{"compound": "a shorted capacitor of polar (Pca21) Hf0.5Zr0.5O2 (001) between Ti-ended TiN(111) electrodes", "system": "8 cation planes thick, ordered alloy, rock-salt TiN strained to fit the film, abrupt single-domain model, polarization counted from cubic fluorite, with 1/2 O added for each outermost cation at its top interface, polarized away from the top interface", "method": "PBEsol on r²SCAN+rVV10 geometries", "remark": "not checked against measurements; the film became distorted at an interface; the reference film became distorted at an interface; includes any change in the interface's reconstruction", "ΔE vs. stoichiometric interface (ref. O2, 0 K, no correction) [eV per O added]": -5.35}